crystal, symmetry, theory, "E_f (5 nm NP, from slabs relaxed by MLIP, not DFT) [eV atom⁻¹]"
In17N12, #160, "r2SCAN+rVV10, with faces that a learned potential relaxed and DFT didn't", 0.044